{"compound": "NiCl₂/SiH₄ thermal ALD of NiSi on Ni/Si-terminated NiSi(010), cell axes ordered b < a < c", "system": "doses: 10 Pa for 2 s then 100 Pa for 10 s, with 5 s purges", "method": "a mean-field microkinetic model on optB88-vdW//rev-vdW-DF2 (worse than guessing on published processes)", "remark": "this model missed its lab check; growth may be false or begin too cold, as the functionals may put it too far downhill; growth from the precursor alone may be false; some by-products' volatility is assumed; saturation is unsure, as dense layers rebuild the surface; self-limited growth, off the film's composition; the amount may depend on the film's assumed reach", "net areal density of Ni atoms added per cycle at 100 °C [atoms/nm²]": 23, "net areal density of Si atoms added per cycle at 100 °C [atoms/nm²]": 46, "net areal density of Ni atoms added per cycle at 200 °C [atoms/nm²]": 25, "net areal density of Si atoms added per cycle at 200 °C [atoms/nm²]": 50}
{"compound": "Ni grown by thermal ALD on Ni(111) with the Ni(dmap)2/CH₃CH₂I/H₂ sequence", "system": "doses: 10 Pa for 2 s then 100 Pa for 10 s then 100 Pa for 10 s, with 5 s purges, dmap: 1-dimethylamino-2-propoxide", "method": "a mean-field microkinetic model on optB88-vdW//rev-vdW-DF2 (worse than guessing on published processes)", "remark": "this model missed its lab check; the model has no sink for the precursor's carbon, so any that stays limits growth; no growth of Ni, with solid C favoured; that may be false, as this functional puts deposition too far uphill; deposition starts late, within 200 more cycles", "net areal density of Ni atoms added per cycle at 100 °C [atoms/nm²]": 0.00}